Calculated properties

| formula | symmetry | functional | result |
|---|---|---|---|
| Mo5W4 | #139 | DFT (r2SCAN) | absorption of a small sphere in water (400 to 700 nm) 9.3 μm²/μm³; absorption of a small sphere in water (700 to 1350 nm) 5.1 μm²/μm³ |
| Pd6FeTe | #123 | DFT (r2SCAN) | colour CIELAB (L*) 84; colour CIELAB (a*) 1; colour CIELAB (b*) 1; colour CIELAB (C*) 1 |
| ZnFe3V2 | #123 | DFT (r2SCAN) | interband ε2 (3 eV) 20; interband ε2 (5 eV) 9.1 |
| AlAgPd4 | #123 | DFT (r2SCAN) | nearest neighbours (Pd–Al) 2.56 Å; nearest neighbours (Pd–Pd) 2.81 Å; nearest neighbours (Pd–Ag) 2.82 Å |
| ScAc2Tl3Se6 | #12 | r²SCAN+rVV10 | band centre from the valence band top (filled shells, Ac 5f) -2.27 eV; electrons per atom (filled shells, Se 4p) 4.6; band centre from the valence band top (filled shells, Se 4p) -2.30 eV |
| Li2MnSiO7C | #11 | r²SCAN+U | distance to the next valence band of its spin 0.13 eV |
| BiPd9Hf2 | #123 | DFT (r2SCAN) | plasma frequency 2.43 eV; rms Fermi velocity 3.65 ×10⁵ m/s; resistivity times mean free path 32.8 ×10⁻¹⁶ Ω m²; lowest plasma frequency 1.74 eV; highest plasma frequency 2.71 eV; resistivity times mean free path along best axis 26.5 ×10⁻¹⁶ Ω m² |
| Zr2ZnAl3 | R-3m | DFT (r2SCAN) | interband ε2 (3 eV) 17; interband ε2 (5 eV) 12 |